{"compound": "rhombohedral ordered CuIn0.5Al0.5O2", "space_group": "R-3m", "system": "Cu(Al)^×, 32-atom simulation cell, with respect to the elemental phases", "method": "PBE", "defect formation energy [eV]": 5.68}
{"compound": "rhombohedral Ti2Ni2AlP", "space_group": "R3m", "system": "v(Ti)^× (4-fold site), 24-atom simulation cell, with respect to the elemental phases", "method": "PET-OMat-S (machine-learned potential)", "defect formation energy [eV]": 2.98}
{"compound": "C", "space_group": "I41/amd", "system": "neutral O interstitial, under -1% of biaxial strain in the (001) plane, 32-atom cell, from the pure elements", "method": "LDA", "remark": "doubtful: it includes the strain energy of another functional's geometry", "defect formation energy [eV]": 7.27}
{"compound": "tetragonal iridium oxide (IrO2)", "space_group": "P42/mnm", "system": "v(O)^×, supercell of 24 atoms, under iridium-rich conditions", "method": "PET-OMat-S (machine-learned potential)", "defect formation energy [eV]": 2.24}
{"compound": "rhombohedral Lu2IrAgBi2", "space_group": "R3m", "system": "v(Ir)^×, 24-atom simulation cell, with respect to the elemental phases", "method": "r2SCAN+rVV10", "remark": "doubtful: it includes the strain energy of another functional's geometry", "defect formation energy [eV]": 1.54}
{"compound": "CrSiTe3", "space_group": "R-3", "system": "neutral Si interstitial, 30-atom cell, from the pure elements", "method": "LDA", "remark": "doubtful: it includes the strain energy of another functional's geometry", "defect formation energy [eV]": 2.10}
{"compound": "Ce2ZrS6", "space_group": "P-3m1", "system": "neutral Ce-on-Zr antisite, 36-atom cell, from the pure elements", "method": "r2SCAN+D3(BJ)-ATM", "remark": "doubtful: it includes the strain energy of another functional's geometry", "defect formation energy [eV]": -0.94}
{"compound": "rhombohedral NbSiC2", "space_group": "R3m", "system": "O(i)^×, 28-atom simulation cell, with respect to the elemental phases", "method": "MACE-MPA-0 (machine-learned potential)", "remark": "doubtful: it relaxed to a cell whose proportions differ from the given one's by over 8%", "defect formation energy [eV]": -0.71}
{"compound": "Ru", "space_group": "Fm-3m", "system": "neutral Ru interstitial, 27-atom cell, from the pure elements", "method": "GFN1-xTB (tight binding)", "defect formation energy [eV]": 6.83}
{"compound": "triclinic YScN2", "space_group": "P-1", "system": "v(N)^× (next to 2 Sc and 4 Y), 24-atom simulation cell, with respect to the elemental phases", "method": "SevenNet-0 (machine-learned potential)", "defect formation energy [eV]": 3.77}
{"compound": "GeSi2O6", "space_group": "C2", "system": "neutral Si vacancy, 36-atom cell, from the pure elements", "method": "PBEsol", "remark": "doubtful", "defect formation energy [eV]": 15.55}
{"compound": "Ba5Ge3", "space_group": "P4/ncc", "system": "neutral Ge interstitial, 32-atom cell, Ba-rich", "method": "rev-vdW-DF2", "remark": "doubtful: it includes the strain energy of another functional's geometry", "defect formation energy [eV]": 1.89}